Calculated properties

crystal, space group, case, method, atomic volume [Å3/atom]
Na2CdSe2, Ibam, -, PET-OMat-S+D3(BJ) (machine-learned potential), 25.3
InNaO, P4/mmm, -, MACE-MPA-0 (machine-learned potential), 16.7
ordered In0.75Ga0.25Te0.875S0.125, Amm2, -2% axial strain in the [100] direction, DFT (PBEsol), 29.1
GeSb2Se2Te2, R-3m, at 3 GPa, MACE-MPA-0 (machine-learned potential), 25.7